First-principles data

r2SCAN+rVV10, from the optical spectrum gives ThSiS in I4/mmm (wavelength: 633, thickness: 10) an intraband plasma energy ħω_p of 3.42 eV.
r²SCAN gives LiNiO2 in C2/m a K0 of 140 GPa, a shear modulus of 83 GPa and a modulus of elasticity in tension of 207 GPa.